- ordered Mg5Al1.5In0.5 in Cm, no. 8: DFT (LDA) (remark: doubtful: it includes the strain energy of another functional's geometry) ΔE_mix vs. C2/m Mg5In2 and C2/m Mg5Al2 0.419 meV/atom